Simulation summary

1. 3C-SiC (space group F-43m), Au on Si's site, 3C polytype, charge +2, spin 1/2, about C3v symmetry, nucleus: C with 4 Si at 1.87 to 1.89 Å, 2.93 Å from the atom with the most spin, mean of 3 alike: DD-PBE0 on HSE06 geometries A_iso(¹³C) 10.1 MHz, anisotropic ¹³C HFC A_aniso (A∥ = A_iso + 2A_aniso) 4.17 MHz, spin density integrated over the atom's Voronoi cell 0.037 electrons